r2SCAN with spin–orbit coupling predicts that CoGa2Se4 [P-3m1] has a MAE density of 0.15 MJ/m³ and a magnetocrystalline anisotropy energy of 0.14 meV per magnetic atom. DFT (r2SCAN) predicts that amorphous Al0.7Sc0.3O1.5 on GaN (remark: a learned potential made the glass) has a mass density of the insulator of 3.174 g/cm^3 and an optical permittivity of the dielectric of 3.107. r2SCAN with spin–orbit coupling gives trigonal WMo$_{2}$Se$_{2}$S$_{4}$ [P3m1, #156] (remark: The undoped crystal's own electrons and holes change the coefficient by 10 μV/K or more up to 10¹⁹ per cm³ at 900 K, and the second set's often at heavier doping and lower temperature too. Those values hang on the gap, and on giving electrons and holes the same relaxation time. r2SCAN usually makes a gap too narrow. HSE06 gives these bands a gap of 1.08 eV) an intrinsic Seebeck coefficient along the c axis at 600 K of 787 uV/K and an intrinsic Seebeck coefficient along the c axis at 900 K of 472 uV/K. DFT (r2SCAN) gives monoclinic KCu$_{2}$(SO$_{4}$)$_{2}$(OH)$_{2}$ [C2/m, #12] an energy above hull (E$_{hull}$) of 32 meV per atom and an atomisation energy per atom of 4.10 eV per atom. DFT (r2SCAN) gives monoclinic thorium tellurite (Th(TeO$_{3}$)$_{2}$) [P2$_{1}$/c, #14] a m*$_{pol}$ (electron) of 5.4 m_e. DFT (r2SCAN) predicts that the 193Ir Mössbauer spectrum of tetragonal Sr$_{2}$IrCu$_{3}$Ge$_{4}$ (strontium iridium copper germanide) [P$\bar{4}$m2, #115] has a nuclear quadrupole splitting of Ir of -0.94 mm/s, a main component V$_{zz}$ of the EFG tensor at Ir of -6.08 ×10²¹ V/m² and an EFG asymmetry (Ir) of 0.00. r2SCAN+rVV10 with HSE06 band edges predicts that a film of rhombohedral Bi$_{2}$Te$_{3}$(0001) on tetragonal SrWO$_{4}$(001) has a barrier height for holes going from the film to the substrate of 2.69 eV and a barrier height for electrons going from the substrate to the film of -3.18 eV. DFT (r2SCAN) predicts that tetragonal CeYCu$_{2}$O$_{2}$Se$_{2}$ [P4mm, #99] has a main component V$_{zz}$ of the EFG tensor at Y of 8.91 ×10²¹ V/m², an EFG asymmetry (Y) of 0.06, a main component V$_{zz}$ of the EFG tensor at Cu of 0.66 ×10²¹ V/m², an EFG asymmetry (Cu) of 0.09, a magnitude of e²qQ/h at the Cu site of 3.53 MHz and a highest NQR transition frequency for Cu of 1.77 MHz. DFT (r2SCAN) gives cubic Ba$_{2}$CeNpO$_{6}$ (barium cerium neptunium oxide) [Fm$\bar{3}$m, #225] a net magnetic moment μ of 0.3 μB per atom. DFT (r2SCAN) gives orthorhombic Mn-Co-Ir compound Mn$_{6}$CoIr [Amm2, #38] a magnitude of e²qQ/h at the Ir site of 188 MHz and a highest NQR transition frequency for Ir of 94.1 MHz. DFT (r2SCAN) predicts that tetragonal Be$_{2}$TeSe [I$\bar{4}$2d, #122] (remark: signs depend on the cell's orientation) has a r63 (electronic contribution) of 0.49 pm/V and a r41 (electronic contribution) of 0.49 pm/V. r2SCAN+rVV10 gives TaSe2 [R-3m] an energy above hull (E$_{hull}$) of 38 meV per atom. DFT (r2SCAN) gives La2Au2Ga [P4/mbm] an EFG asymmetry (La) of 0.30, a main component V$_{zz}$ of the EFG tensor at Au of 25.4 ×10²¹ V/m² and an EFG asymmetry (Au) of 0.13. r2SCAN with spin–orbit coupling predicts that trigonal Mg$_{2}$MnBr$_{6}$ (magnesium manganese bromide) [P$\bar{3}$1m, #162] has a m$_{L}$(Mn) with spins along the c direction of 0.013 μB and a Mn orbital magnetic moment (spin quantization axis along [1 $\bar{1}$ 0]) of 0.013 μB. HSE06 with spin–orbit coupling predicts that holes in In6S7 [P21/m] has an absolute Seebeck coefficient S(T = 300 K) at doping level N = 1e+21 cm⁻³ of 15 uV/K. DFT (r2SCAN) gives hexagonal Nd-Pd-Zn compound NdPdZn [P$\bar{6}$2m, #189] a width of the photon-energy range with hyperbolic dispersion of 0.00 eV.